HSE06 ΔSCF on r²SCAN+rVV10 geometries predicts that a C atom (bonded to 2 H, N and C; C-N 1.46 Å, C-C 1.52 Å; one of 3 alike) of intact adsorbed Hf(NEtMe)4 on amorphous SiO2 with 4.1 OH per nm² (coverage 0.69 per nm²) (remark: not checked against measurements; one small patch, and a learned potential made the glass; the surface is metastable, as it has a lower form; at best metastable, as a reacted form is lower) has a core-level C 1s binding-energy shift (relative to C bonded to 2 H, N and C in gaseous Hf(NEtMe)4) of 0.06 eV.